DFT results

We ran r2SCAN+rVV10 on a top Hf atom (originally bonded to 4 O and 3 Cl) carrying 1 CNCH3 on chlorinated monoclinic HfO2(-111) surface at a Cl coverage of 9.2 nm⁻² (surface unit cell of 1.31 nm²) (remark: includes the strain of a crowded layer) and found that its Bader charge of the Hf atom is 2.53 e, its total Bader charge on the ligands is 0.08 e, its outward shift of the Hf atom is 2.83 Å, its d_min(Hf–surface) is 2.07 Å and its number of surface bonds retained by the Hf atom is 3.